trigonal SrSiTeO<sub>6</sub> [P312] | r2SCAN | elastic constant (C11) 293 GPa | elastic constant (C12) 116 GPa | elastic constant (C13) 57.4 GPa | elastic constant (C33) 145 GPa | elastic constant (C44) 48.0 GPa | elastic constant (C15) -22.1 GPa
rhombohedral SnSc<sub>2</sub>MnO<sub>6</sub> [R3] | r²SCAN+U and HSE06 | elastic constant (C11) 297 GPa | elastic constant (C12) 151 GPa | elastic constant (C13) 113 GPa | elastic constant (C33) 243 GPa | elastic constant (C44) 71.3 GPa | elastic constant (C14) 10.3 GPa
tetragonal MgLa<sub>2</sub>O<sub>2</sub>Se<sub>2</sub> [P-4m2] | r2SCAN | elastic constant (C11) 147 GPa | elastic constant (C12) 34.5 GPa | elastic constant (C13) 42.3 GPa | elastic constant (C33) 94.9 GPa | elastic constant (C44) 31.7 GPa | elastic constant (C66) 39.5 GPa
trigonal EuLi<sub>2</sub>SiO<sub>4</sub> [P3<sub>1</sub>21] | PBEsol+U | elastic constant (C11) 164 GPa | elastic constant (C12) 54.5 GPa | elastic constant (C13) 55.8 GPa | elastic constant (C33) 195 GPa | elastic constant (C44) 58.9 GPa | elastic constant (C14) 8.1 GPa
CrP2O7 [P21] | r²SCAN+U and HSE06 | elastic constant (C11) 183 GPa | elastic constant (C12) 34.7 GPa | elastic constant (C13) 46.9 GPa | elastic constant (C22) 112 GPa | elastic constant (C23) 68.0 GPa | elastic constant (C33) 114 GPa
monoclinic NbOI<sub>2</sub> [C2] | r²SCAN+rVV10 and r²SCAN | elastic constant (C11) 28.7 GPa | elastic constant (C12) 7.2 GPa | elastic constant (C13) 17.9 GPa | elastic constant (C22) 130 GPa | elastic constant (C23) 9.8 GPa | elastic constant (C33) 94.1 GPa
tetragonal GaAgSiSe<sub>4</sub> [I-4] | r²SCAN+rVV10 and r²SCAN | elastic constant (C11) 59.5 GPa | elastic constant (C12) 24.5 GPa | elastic constant (C13) 36.9 GPa | elastic constant (C33) 58.8 GPa | elastic constant (C44) 29.9 GPa | elastic constant (C66) 26.7 GPa
monoclinic Ga<sub>2</sub>Mg<sub>2</sub>BaN<sub>4</sub> [Cm] | r2SCAN | elastic constant (C44) 85.1 GPa | elastic constant (C55) 92.7 GPa | elastic constant (C66) 88.1 GPa | elastic constant (C15) 7.7 GPa | elastic constant (C25) 1.5 GPa | elastic constant (C35) -10.2 GPa